First-principles data

## SrCaZnP2 (space group Cmc21), (010) surface, 8.0 Å film
DFT (LDA) results
remark: doubtful: it includes the strain energy of another functional's geometry
surface energy per unit area: 0.99 J/m²

## quadruple perovskite AgCu3V4O12, neutral vanadium antisite on the Cu site, 40-atom cell
r²SCAN+D3(BJ) results
spin polarization around the Fermi energy: 95.27 %
net spin magnetisation per cell: 4 Bohr magnetons
largest on-site spin moment: 1.110 Bohr magnetons

## Nb2Pd(101) surface (space group #140), 4.0 Å film
DFT-PBEsol results
surface energy per unit area: 2.23 J/m²

## Pt2Cu(001) surface (space group #63), 5.8 Å film
DFT-HSE06 results
remark: doubtful: it includes the strain energy of another functional's geometry
surface energy per unit area: 2.04 J/m²

## SrCoGe2 (space group #166), neutral Co vacancy, 32-atom cell
DFT-PBEsol results
electronic density of states near the Fermi level (within about 0.4 eV): 0.706 states/eV per atom
spin polarization around the Fermi energy: -9.45 %
largest on-site spin moment: 0.309 Bohr magnetons

## KOsOCl4 (space group C2/m), sheet, 2 layers
rVV10 results
electronic density of states near the Fermi level (within about 0.2 eV): 0.692 states/eV per atom

## LaCuO3 (space group R-3c)
SCAN results
electronic density of states near the Fermi level (within about 0.4 eV): 0.242 states/eV per atom

## Mg4Rh5Ge (space group P4/mmm), (110) surface, 8.6 Å film
BLYP results
remark: doubtful: it includes the strain energy of another functional's geometry
surface energy per unit area: 1.07 J/m²

## Hg2Zn3Se5 (space group #8), Fe substituting for Zn (site 1 of 3), 1 in 9
PBEsol+SOC results
remark: doubtful: the moment doesn't fit the electron count, so bands are partly filled on this k-mesh
net spin magnetisation per cell: 4.207 Bohr magnetons
largest on-site spin moment: 3.312 Bohr magnetons
largest orbital moment magnitude on any atom: 0.114 Bohr magnetons

## Li2S (lithium sulphide) (space group #194), (11-20) surface, 5.8 Å film
DFT-PBEsol results
surface energy per unit area: 0.52 J/m²

## Ni2ZrGe2 (space group I4/mmm), (100) surface, 5.7 Å film
PET-OMat-S (machine-learned potential) results
surface energy per unit area: 1.69 J/m²

## AgHg2GaTe4 (space group I-42m), Cd substituting for Hg, 1 in 8
DFT-HSE06 results
remark: doubtful: it includes the strain energy of another functional's geometry
energy of substitution: -0.62 eV

## ZrAgAl(11-20) surface (space group #194), 4.5 Å film
MS0 results
electronic density of states near the Fermi level (within about 0.2 eV): 0.909 states/eV per atom

## Ba2LaRuS3O3 (space group #42)
r²SCAN+D3(BJ)-ATM results
remark: doubtful: it includes the strain energy of another functional's geometry
ΔH_mix relative to Ba2LaRuO6 (Fm-3m) and Ba2LaRuS6 (Fm-3m): 66.59 meV atom⁻¹

## La3CuGeS7 (space group #173), Ag substituting for Cu, 1 in 4
DFT-PBEsol results
calculated largest eigenvalue gap in the neighborhood of the Fermi level: 1.710 eV
calculated HOMO-LUMO gap: 1.710 eV
expt.: undoped La3CuGeS7 (hexagonal, P63): band gap = 2.57 eV (approximate)

## CuMnBr6 (space group #12), Fe substituting for Cu, 1 in 4
rVV10 results
energy of substitution: -0.79 eV

## stishovite (silicon dioxide), Cr substituting for Si, 1 in 16
DFT-r2SCAN results
net spin magnetisation per cell: 2 Bohr magnetons
largest on-site spin moment: 1.780 Bohr magnetons

## HfZrGa2(110) surface (space group #109), 6.8 Å film
TM results
electron work function: 4.43 eV

## Sn2Si3C2Ge3 (space group #119), In substituting for Si (next to 4 C), 1 in 15
DFT-r2SCAN results
electronic density of states near the Fermi level (within about 0.4 eV): 0.088 states/eV per atom

## Mg2HgZnS4(11-20) surface (space group #156), 9.9 Å film
DFT-HSE06 results
calculated VBM–CBM gap: 2.76 eV

## CsH (cesium hydride) (space group #194), neutral H vacancy, 36-atom cell
DD-r²SCANH results
calculated largest eigenvalue gap in the neighborhood of the Fermi level: 2.383 eV
calculated HOMO-LUMO gap: 2.021 eV
net spin magnetisation per cell: 1 Bohr magnetons
largest on-site spin moment: 0.015 Bohr magnetons
expt.: CsH (Fm-3m): band gap = 4.4 eV (at zero pressure)

## tetragonal pentavanadium trisilicide(101) surface, 8.4 Å film
HSEsol results
electron work function: 4.36 eV

## PbCuF4(010) surface (space group #12), 5.7 Å film
SevenNet-0 (machine-learned potential) results
remark: doubtful: the cells may differ in a second way, such as a distortion that only some of them made, so their differences needn't come from the stated change
surface energy per unit area: 0.28 J/m²

## Ba2HfS2Se2 (space group #139)
DFT-HSE06 results
volume: 28.8 Å3/atom